According to r2SCAN, Ag3GeIn2 [P6/mmm] has a crystallographic density Dx of 7.822 g/cm³, an average nearest-neighbor distance of 2.848 Å, a lattice parameter a of 5.629 Å, a cell length c of 4.842 Å and a mean Ag-site bond distance (CN = 10) of 2.855 Å.
At the PBEsol level, SSe3Sn5Te [R3m] shows a crystallographic density Dx of 6.175 g/cm³, an average nearest-neighbor distance of 2.960 Å, a lattice parameter a of 4.228 Å, a cell length c of 51.58 Å and a mean Sn-site bond distance (CN = 6) of 2.988 Å.
According to r2SCAN, GeSi3V2W2 [Pm] has a crystallographic density Dx of 9.111 g/cm³, an average nearest-neighbor distance of 2.487 Å, a lattice parameter a of 5.192 Å, a unit-cell edge length b of 2.979 Å, a cell length c of 7.382 Å and a conventional-cell β of 90.02 deg.
At the r2SCAN level, spinel Zn2SnO4 [Fd-3m] shows a crystallographic density Dx of 6.458 g/cm³, an average nearest-neighbor distance of 2.011 Å, a lattice parameter a of 8.639 Å and a mean Sn-site bond distance (CN = 4) of 1.974 Å. As measured, it has a density of 6.393 g/cm³ (spinel, X-ray density) and a = 8.65 Å (H1_1 (spinel type), diffraction).
At the r2SCAN level, AgBa2Br6Li [R3] shows a crystallographic density Dx of 4.497 g/cm³, an average nearest-neighbor distance of 2.847 Å, a lattice parameter a of 7.681 Å, a cell length c of 18.84 Å and a mean Li-site bond distance (CN = 6) of 2.750 Å.
At the r2SCAN level, Au3MgMo2 [P4/mmm] shows a crystallographic density Dx of 13.63 g/cm³, an average nearest-neighbor distance of 2.783 Å, a lattice parameter a of 2.783 Å, a cell length c of 12.70 Å and a mean Au-site bond distance (CN = 12) of 2.854 Å.
According to r2SCAN, AlIrMgTi [F-43m] has a crystallographic density Dx of 8.061 g/cm³, an average nearest-neighbor distance of 2.691 Å, a lattice parameter a of 6.215 Å and a mean Mg-site bond distance (CN = 8) of 2.691 Å.
At the HSE06 level, AlAsIn3Sb3 [Cm] shows a crystallographic density Dx of 5.309 g/cm³, an average nearest-neighbor distance of 2.628 Å, a lattice parameter a of 8.951 Å, a unit-cell edge length b of 8.971 Å, a cell length c of 7.730 Å and a conventional-cell β of 125.1 deg.
At the r2SCAN level, BaCaSn2Te4 [P2/m] shows a crystallographic density Dx of 5.378 g/cm³, an average nearest-neighbor distance of 3.234 Å, a lattice parameter a of 8.055 Å, a unit-cell edge length b of 4.639 Å, a cell length c of 8.094 Å and a conventional-cell β of 109.2 deg.
According to r2SCAN, BrCs2I3Sn [I4mm] has a crystallographic density Dx of 3.867 g/cm³, an average nearest-neighbor distance of 3.227 Å, a lattice parameter a of 6.219 Å, a cell length c of 18.77 Å and an average distance from the I site to its first coordination shell of 3.140 Å.
At the PBEsol level, I6K2LaRb [R3] shows a crystallographic density Dx of 3.567 g/cm³, an average nearest-neighbor distance of 3.255 Å, a lattice parameter a of 8.709 Å, a cell length c of 22.62 Å and a mean La-site bond distance (CN = 6) of 3.149 Å.
At the HSE06 level, K3YI6 [R-3] shows a crystallographic density Dx of 3.295 g/cm³, an average nearest-neighbor distance of 3.189 Å, a lattice parameter a of 8.883 Å, a cell length c of 21.41 Å and an avg. distance from K to its 6 NNs of 3.589 Å.